{"formula": "C on Si's site near the interface of nitrided SiO2 on the polar faces of 4H-SiC", "case": "0.7 Å into the 4H-SiC from interface 1, the Si face, (0001), of 4H-SiC against nitrided SiO2, at a site bonded to 3 C + 1 N", "xc": "TASK", "remark": "one site in one model; the same calculation in HSE06 missed its lab check", "Hubbard U of the defect level, U_eff, with q = +1 as the middle charge state [eV]": 0.65, "Hubbard U of the defect level, U_eff, with q = 0 as the middle charge state [eV]": 2.27, "Hubbard U of the defect level, U_eff, with q = -1 as the middle charge state [eV]": 0.47}
{"formula": "H interstitial near the HfO2/GaN(0001) interface", "case": "2.5 Å into GaN, measured from its Ga-face (0001) junction with HfO2 (interface 1), N coordination 1 at defect charge +1, Ga coordination 3 at defect charge -1", "xc": "HISS", "remark": "one site in one model; the same calculation in HSE06 missed its lab check", "Hubbard U of the defect level, U_eff, with q = 0 as the middle charge state [eV]": -1.99}